Calculated properties

r2SCAN+rVV10 gives monoclinic Tl2AgBiCl6 (space group P2_1/c) a Tl 6s electron count per atom (filled states) of 2.0, an occupied Tl 6s band centre relative to the VBM of -3.69 eV, a Tl 6p electron count per atom (filled states) of 0.7, an Ag 4d electron count per atom (filled states) of 9.9, an occupied Ag 4d band centre relative to the VBM of -2.09 eV and a Bi 6s electron count per atom (filled states) of 2.0.